DFT results

At the r2SCAN meta-GGA level, orthorhombic SbAs3 (Pmm2, no. 25) shows a states at the Fermi level of 0.081 per eV per atom.
At the r2SCAN meta-GGA level, AlB2-type holmium diboride shows a states at the Fermi level of 0.28 per eV per atom.
At the r2SCAN meta-GGA level, hexagonal Zr6RhAs2 (P-62m, no. 189) shows a states at the Fermi level of 0.75 per eV per atom.
At the r2SCAN meta-GGA level, RhPdIn2 (P4/mmm) shows a states at the Fermi level of 0.49 per eV per atom.
At the r2SCAN meta-GGA level, Y4Au3Si (Pmm2) shows a states at the Fermi level of 0.56 per eV per atom.
At the r2SCAN meta-GGA level, skutterudite EuFe4Sb12 shows a states at the Fermi level of 0.33 per eV per atom.
According to r2SCAN meta-GGA, tetragonal CaRuRhSi2 (I-4m2, no. 119) has a states at the Fermi level of 0.47 per eV per atom.
According to r2SCAN meta-GGA, cubic Ta4Ru2N (Fd-3m, no. 227) has a states at the Fermi level of 0.28 per eV per atom.